Computed values

(001) orthorhombic Ca3Zr2O7 surface (Cmcm, no. 63) by r2SCAN -> surface energy per unit area 1.2 J/m²
antifluorite Li2Te (Fm-3m), (111) surface by r2SCAN+rVV10 -> surface energy per unit area 0.3 J/m²